- alpha-aluminum(III) oxide (R-3c), Co interstitial defect, charge 0, spin 1/2, about C1 symmetry, nucleus: Al with 6 O at 1.89 to 1.95 Å, 2.31 Å from the atom with the most spin: HSE06 hybrid DFT (remark: this charge is never the stable one; the isotropic part lacks core polarization) isotropic ²⁷Al HFCC -13.6 MHz, axial part b of the aluminum-27 hyperfine interaction (A∥ = A_iso + 2b) 1.25 MHz
- 4H-carborundum, Ga-for-C substitution, 4H phase, C h-site, charge q = 0, 1 unpaired spin, isotropic average: PBEsol (partly with r²SCAN force constants) + T-matrix and Boltzmann transport (remark: the same calculation in r2SCAN missed its lab check; leaves out scattering by the defect's spin or reorientation; rough, as its electronic state depends on the k-points; sensitive to a small gap between the defect's levels) defect concentration nd that lowers κL by 10% at room temperature 8.9e+17 per cm³, defect concentration nd that lowers κL by 50% at room temperature 2.3e+19 per cm³
- tetragonal indium aluminum phosphide (InAlP2) (P-4m2), Ti interstitial defect: r²SCAN with HSE06 band edges (remark: a lower state may be missing; less sure for a partly filled d or f shell; a charge may not be stable) transition level ε(2+/1+) measured from the VBM 0.86 eV, transition level ε(2+/1+) measured down from the CBM 1.41 eV, transition level ε(1+/0) measured from the VBM 2.15 eV, transition level ε(1+/0) measured down from the CBM 0.11 eV, transition level ε(0/1-) measured from the VBM 2.18 eV, transition level ε(0/1-) measured down from the CBM 0.09 eV
- 2H-moly disulfide, complex of a H interstitial defect and an O-for-S substitution, 2H polytype, at the measured lattice, charge 0, Cs symmetry, local vibrational mode: the 4th highest of 4: r2SCAN meta-GGA (remark: may lie within the host's longitudinal optical band) H→D isotope shift of the defect's harmonic vibrational frequency -6.3 cm-1, harmonic H/D frequency ratio with the defect's H replaced by D 1.013, isotopic shift in harmonic frequency when the defect's ¹⁶O is replaced by ¹⁸O -14.6 cm-1
- cubic titanium(III) nitride (Fm-3m), square-microfaceted, densely packed step (type A) on the (111) surface, terminated by Ti atoms,, single-height step on vicinal (223) with 12.0 Å wide terraces, no reconstruction, PBEsol lowest-energy edge at midpoint chemical potentials, minimum coordination number 3 at N, 1.3 extra N atoms per repeat unit with respect to the bulk and terraces: RPBE on rescaled PBEsol geometries (remark: the same calculation in r2SCAN+rVV10 missed its lab check; the unreconstructed terrace may be unstable against steps) step formation energy per period at chemical potentials midway between the elemental limits -697 meV, formation energy per unit length of step edge (chemical potentials centered between the pure-element bounds) -230.1 meV/Å, formation energy per step period at the chemical potential of elemental titanium 1349 meV, formation energy per step period at the chemical potential of elemental nitrogen -2742 meV
- Ru(C2H5)Cl3 + H → RuCl3 + C2H6 reaction with all species adsorbed on Al/Ru-terminated RuAl(110): r²SCAN+rVV10//rev-vdW-DF2 (remark: this method puts whole depositions too far uphill; the slab's lower magnetic state isn't used) reaction energy relative to isolated adsorbed species, without coadsorbate interactions 0.69 eV
- W monomer on Ta(110) with a quarter of the first-layer atoms replaced by Ge: r²SCAN+rVV10 (remark: not checked against measurements; the adatom is metastable, as it's lower once it enters or rearranges the surface; it may sink or react before it hops; the clean slab's structure differs between functionals; the added element's arrangement is assumed) energy barrier for the exchange mechanism with a surface atom 0.600 eV
- uncovered (0001) face of cobalt, N atom (bonded to 2 H and C, and to Co of the surface) of intact adsorbed BuNH2, coverage = 1.19/nm2: RPBE ΔSCF on r²SCAN+rVV10 geometries (remark: not checked against measurements) core-level N 1s binding-energy shift (relative to N bonded to 2 H and C in gaseous BuNH2, after adding the adsorbate-free surface's work function) -0.23 eV
- clean (101) face of TiO2 in the anatase structure, surface Ti atom (bonded to 5 O, and to Cl of the adsorbate; 0.8 Å below the adsorbate-free surface's top heavy atom; one of 2 alike) beside reacted SiHCl3 (split into Cl2HSi (on O and Ti) and Cl (on Ti)), coverage = 0.86/nm2: r²SCAN+rVV10 (remark: other products may be lower) smallest bond length d(Ti–O) 1.80 angstrom, length of the longest titanium–oxygen bond 2.05 angstrom, r(Ti_surf–Cl_ads) 2.89 angstrom
- a shorted capacitor of wurtzite Al0.67Sc0.33N (0001) between Mo(110) electrodes, 8 cation planes thick, ordered alloy with zigzag chains of the rarer cation, bcc Mo strained to fit the film, abrupt single-domain model, with Pt in place of the metal of the electrode's first plane at its top interface, polarized away from the top interface, at the interface that the polarization points away from: r²SCAN+rVV10 (remark: not checked against measurements; an electrode reconstructed) areal density of Sc(film)–Pt(electrode) contacts 10.9 per nm², minimum distance between Sc in the film and Pt in the electrode 2.76 angstrom, avg. contact length, film Sc to electrode Pt 3.15 angstrom
- bare InAs(110), etch step *AsH + HF(g) → F (on 1 In) + *AsH-H (HF splitting its H-F bond; once the site has reacted with 1 HF), 1.57 nm² cell: HSE06-D3(BJ)//r²SCAN+rVV10 (remark: its k-points omit Γ, so the gap may be too wide; the saddle covers only a later part of the step) calculated HOMO–LUMO gap of the thin slab at the transition state, including surface states 2.03 eV
- gaseous SnF2(NH2), name: amidodifluorotin: binary-encounter-Bethe (BEB) theory on Hartree-Fock orbitals with an ωB97M-V threshold (remark: this method missed its lab check) maximum total ionisation cross section by electron impact 7.32 Å²